Computed values

crystal	symmetry	case	method	remark	result
NbF5 adsorbed on Si-terminated NbSi2(10-12) precovered with 5.2 I per nm²	-	cell cross-section 1.53 nm^2	optB88-vdW//rev-vdW-DF2	the same calculation in rev-vdW-DF2 missed its lab check on clean surfaces; a ligand has nearly left the adsorbed molecule; it binds differently on the clean surface	change in adsorption energy from the clean surface (positive if weaker) 0.06 eV
diamond (carbon)	-	point defect C_i, net magnetization 0 μB (q = 0), 1 μB (q = -1)	DD-r²SCAN	the spin is unsure; may be a broken-symmetry spin state	mass-weighted displacement ΔQ between the charge states (0/-1) 0.24 amu^½ Å; largest displacement of an atom between the charge states (0/-1) 0.02 Å
tetragonal strontium titanium trioxide	I4/mcm	point defect Ru_Ti, net magnetization 2 μB (q = 0), 1 μB (q = -1)	HISS	the carrier changes its orbital on the way; depends on the cell's size; may include a distortion of the host itself; such barriers missed their lab check, and real ones can be far lower	Marcus capture barrier (electron capture at charge 0) 0.04 eV; Marcus capture barrier (hole capture at charge -1) 0.83 eV
amorphous SiO2 surface bearing 1.4 free OH groups per square nanometer	-	etch step (*O)SiF3 + HF(g) + NH3(g) → *OH + NH3(g) + SiF4(g) (HF breaking the last Si-O back bond, with NH3 as the proton's relay; once the site has reacted with 2 HF), surface Si with pre-reaction bonds to F of 1.56, 1.57 and 1.58 Å and to O of 1.59 Å, of which the 1.59 Å one breaks, lateral cell area 1.45 nm²	HSE06-D3(BJ)//r²SCAN+rVV10	one patch of a glass that a learned potential made; one site of one small amorphous model; the surface is metastable, as it has a lower form	calculated gap of the thin slab with its surface states (before the step) 7.06 eV; highest occupied level of the slab (before the step, relative to vacuum) -9.25 eV; lowest unoccupied level of the slab (before the step, relative to vacuum) -2.19 eV; calculated gap of the thin slab with its surface states (after the step, with any gaseous product gone) 7.05 eV; highest occupied level of the slab (after the step, with any gaseous product gone, relative to vacuum) -8.95 eV; lowest unoccupied level of the slab (after the step, with any gaseous product gone, relative to vacuum) -1.90 eV
aqueous cleavage of the Si-O bond of Si(CH3)2-O in the ring Si(CH3)2O(SiH2O) (a cluster model of a low-k organosilicate) by acid hydrolysis with H3O⁺	-	extra explicit waters: 3, etchant: 1 M, mechanism: associative	DLPNO-CCSD(T)/CBS//B3LYP-D4 plus ωB97M-V/SMD solvation	this method missed its lab check; probably too high, as the hydronium must stay beside the bond	Gibbs energy barrier at 25 °C (largest rise from the reactants or any minimum reached first) 53.5 kJ/mol; log10 of the Eyring rate per bond in s⁻¹ (25 °C, 1 mol/L of etchant) 3.4
β-Si3N4(0001) with 6.0 NH2 and 6.0 NH per nm²	-	band of the Si-Cl stretch of Cl bonded to Si (one mode per cell) at the reacting site after the step N-H* + SiMe3Cl → N-SiMe2Cl* + CH4, 1.5 nm² cell	rev-vdW-DF2	such values missed their lab check in r2SCAN+rVV10; the product may have lower forms; less sure, as it couples to atoms that were held	harmonic wavenumber 446 cm-1
gas-phase dissociative electron attachment e⁻ + SnMe3(SMe) → SnMe2(SMe) + CH3⁻	-	-	CCSD(T)//ωB97X-D3(BJ)	not checked against measurements	thermochemical threshold energy at 0 K 2.86 eV
a-In–Ga–Zn–O with cation ratio In:Ga:Zn = 1:3:6	-	Ga atom (bonded to 4 O; 2.56 Å from the defect) at interstitial H (charge +1; as a hydroxyl; nearest metals Zn at 2.3 Å, Ga at 2.5 Å, Ga at 2.6 Å, Zn at 2.7 Å and Ga at 3.1 Å)	DFT (r2SCAN)	such values missed their lab check; a learned potential made the glass	quadrupole coupling C_Q of ⁷¹Ga -9.2 MHz; field-gradient asymmetry η 0.23
4H-SiC(0001) with 1 ML of OH atop the surface Si atoms	-	band of the O-H stretch of hydrogen-bonded OH bonded to Hf and Si (one mode per cell) at the reacting site after the step O-H* + HfCl4 → O-HfCl3* + HCl, supercell cross-section 1.0 nm²	r²SCAN+rVV10	an idealized termination; the product may have lower forms	mean length of the stretching bonds 0.980 Å; Cartesian force constant between the bond's two atoms (along the bond) 41.9 eV/Å²; hydrogen-bond length from H to O 2.14 Å
Co substituting for Ni at the Σ9 (221)[1-10] symmetric tilt grain boundary in CsCl-type NiAl	-	4.06 solute atoms per nm²	LDA + Landauer transport	the same calculation in r2SCAN missed its lab check on pure metals' clean boundaries; a lower structure may exist; the solute hardly binds there; the solute's site lies off the boundary plane; what a magnetic solute adds depends strongly on the functional; the functionals differ on the solute's moment; may not be converged; its magnetic state is unsure	specific resistance added to the clean boundary's 0.010 fΩ m²; specific resistance 1.05 fΩ m²; mean electron reflection probability 52.8 %; Landauer conductance per area 0.5036 ×10¹⁵ S/m²
bare Au(111) surface	-	etch step SF6(g) → F (on 2 Au) + SF5 (on 2 Au), where the SF5 is held only through its F, with no bond from its S to the surface (SF6 breaking its S-F bond), 1.16 nm^2 surface supercell	RPBE//r²SCAN+rVV10	not checked against measurements; a higher saddle may lie on the way; the saddle covers only a later part of the step; the saddle covers only part of the step; the saddle may be that of another motion	reverse barrier 0.08 eV
rhombohedral Bi2Se3	R-3m	interstitial Ta	r²SCAN+rVV10	-	Bader charge of the Ta atom (defect charge +5) 1.99 e; Bader charge of the Ta atom (defect charge +4) 1.83 e; Bader charge of the Ta atom (defect charge +3) 1.66 e
splitting of surface-bound RhO into adsorbed rhodium and oxygen atoms on Rh(100)	-	-	optB88-vdW//rev-vdW-DF2	the same calculation in rev-vdW-DF2 missed its lab check	activation barrier from the adsorbed reactant 0.24 eV
Al vacancy near the SiO2/polar-Al0.25Ga0.75N interfaces	-	5.9 Å into the Al0.25Ga0.75N from interface 1, the metal face, (0001), of Al0.25Ga0.75N against SiO2, site bonded to 4 N	DFT (r2SCAN)	one site in one model; not converged with the cell's size; an unsure charge correction; the same calculation in HSE06 missed its lab check	effective correlation energy U (charge -2) 0.51 eV
monoclinic hafnium(IV) oxide	-	nearest-neighbor Sc_Hf–Nb_Hf pair, charge 0, atom: Sc with 7 O at 2.06 to 2.27 Å, part of the defect	PBEsol ΔSCF on r²SCAN geometries	such values missed their lab check, which had only other elements	core-level Sc 2p binding-energy shift (relative to Sc on Hf's site at charge -1) 0.32 eV
near-interface N_O plus H in an a-SiO2/a-InGaZnO4 stack	-	3.0 Å into the a-InGaZnO4 from interface 1	DFT (r2SCAN)	one site in one model; shallow levels aren't counted; the passivant doesn't stay bonded at the defect; includes a wider rearrangement of the stack; a more oxidized form may be more stable	stable charge with the Fermi level at the VBM of amorphous InGaZnO4 6 e; stable charge with the Fermi level at the CBM of amorphous InGaZnO4 0.00 e
amorphous Ga2O3	-	Ga atom (bonded to 5 O; 3.25 Å from the defect) at interstitial H (charge -1; as H on metal; nearest metals Ga at 1.5 Å, Ga at 2.5 Å, Ga at 2.8 Å, Ga at 3.0 Å and Ga at 3.2 Å)	DFT (r2SCAN)	such values missed their lab check; a learned potential made the glass; usually not the lowest form at this charge; includes a lasting rearrangement of the glass	quadrupole coupling C_Q of ⁷¹Ga 17.7 MHz; field-gradient asymmetry η 0.24
amorphous InZnO_x (In/Zn = 2/1)	-	In atom (bonded to 4 O and 1 H; to 5 O without the defect; 1.91 Å from the defect) at interstitial H (charge -1; as H on metal; nearest metals In at 1.8 Å, In at 1.9 Å, In at 3.0 Å, In at 3.4 Å and Zn at 3.7 Å)	LAK on r²SCAN geometries	such values missed their lab check, which had only other elements; a learned potential made the glass; usually not the lowest form at this charge; includes a lasting rearrangement of the glass	quadrupole coupling C_Q of ¹¹⁵In 98 MHz
a-In–Ga–Zn–O with cation ratio In:Ga:Zn = 1:4:1	-	In atom (bonded to 6 O; 4.00 Å from the defect) at an O vacancy holding two H (charge +2; as one H on metal and a hydroxyl; the missing O was bonded to 2 Ga and 1 Zn; nearest metals Ga at 1.8 Å, Ga at 1.9 Å, Zn at 2.6 Å, Ga at 2.9 Å and Ga at 3.7 Å)	LAK on r²SCAN geometries	such values missed their lab check, which had only other elements; a learned potential made the glass	quadrupole coupling C_Q of ¹¹⁵In -248 MHz
rupture of the Si–N linkage of SiF3–N(SiH3)2 (a molecular model of silicon nitride) on reaction with the F⁻ ion in water	-	extra explicit waters: 4, etchant: 1 M, mechanism: associative	PBE0-D3(BJ)/SMD//B3LYP-D4	this method missed its lab check	Gibbs energy of the reactant complex relative to the separated reactants (25 °C) 35.9 kJ/mol; Gibbs energy of the first intermediate relative to the separated reactants (adduct, 25 °C) -26.2 kJ/mol; Gibbs energy of the second transition state relative to the separated reactants (Si-O forms, 25 °C) 0.8 kJ/mol; Gibbs energy of the second intermediate relative to the separated reactants (adduct, 25 °C) -11.1 kJ/mol; Gibbs energy of the third transition state relative to the separated reactants (3 H transfers, 25 °C) 23.6 kJ/mol; Gibbs energy of the third intermediate relative to the separated reactants (adduct, 25 °C) -25.6 kJ/mol
[Co(C2H5O7P2)(H2O)3] in water	-	octahedral, quintet, ligand bound by 1 alcohol O and 2 phosphoryl O, protonated at phosphoryl O ×2; ligand, in any protonation state: 1-hydroxyethane-1,1-diphosphonate	ωB97M-V/SMD//B3LYP-D4 with 12 explicit outer waters	a ligand is largely a radical, so the oxidation state is only formal	total intrinsic atomic orbital charge on the outer waters 0.23 e
GaP (gallium monophosphide)	F-43m	Si substituting for P at an undissociated screw dislocation, Burgers vector 1/2⟨110⟩, line along ⟨110⟩, core structure: glide set, reconstructed with a double period, one defect per 15.4 Å of line	HSE06 on r²SCAN geometries	the same calculation in r2SCAN missed its lab check in Si	binding energy to the dislocation (positive if they attract, charge -1) 0.76 eV
low-density non-crystalline InGaZnO4 (mass density 4.75 g/cm³)	-	Zn atom (neighbours O at 1.89, 1.95 and 2.23 Å; nearest metal Zn at 2.74 Å; 4.93 Å from the defect) at an O vacancy holding one H (charge 0; as H on metal; the missing O was bonded to 1 In and 3 Zn; nearest metals Zn at 1.8 Å, Zn at 1.9 Å, In at 2.1 Å, Zn at 2.3 Å and Zn at 3.4 Å)	LAK on r²SCAN geometries	not checked against measurements; a learned potential made the glass; the isotropic part lacks core polarization; this form is never the stable one in HSE06	isotropic ⁶⁷Zn hyperfine coupling 162 MHz; principal ⁶⁷Zn hyperfine value (smallest in size) 150 MHz; principal ⁶⁷Zn hyperfine value (middle in size) 156 MHz; principal ⁶⁷Zn hyperfine value (largest in size) 179 MHz
monoclinic ZrO2	P21/c	Ga on Zr's site next to Nb on Zr's site, charge -1, spin 1/2, about C1 symmetry, nucleus: Ga with 5 O at 1.93 to 2.09 Å, part of the defect, 3.15 Å from the atom with the most spin	PBEsol on HSE06 geometries	the isotropic part lacks core polarization	isotropic ⁶⁹Ga hyperfine coupling a 227 MHz; axial ⁶⁹Ga hyperfine coupling b (A∥ = a + 2b) 0.80 MHz